First-principles data

## HfZrN2 (space group P4/mmm), at 9 GPa
RPBE results
cell volume per atom: 11.7 Å^3/atom

## In3GaP3Sb (space group Pm)
vdW-DF-C09 results
cell volume per atom: 26.8 Å^3/atom

## Bi2MnFeO6 (bismuth manganese iron oxide) (space group R3)
MACE-MPA-0 (machine-learned potential) results
cell volume per atom: 12.7 Å^3/atom

## VReIrPt intermetallic (space group Pmm2), biaxial ε_∥ = -1.5%, (001) plane
PBE results
cell volume per atom: 14.1 Å^3/atom